r²SCANh predicts that tetragonal Be7Cd8SnGe16P32 (space group I-4) has a formation energy per atom of -0.17 eV atom⁻¹.
r2SCAN predicts that HfNb3C4 (space group Pm-3m) has a formation energy per atom of -0.75 eV atom⁻¹.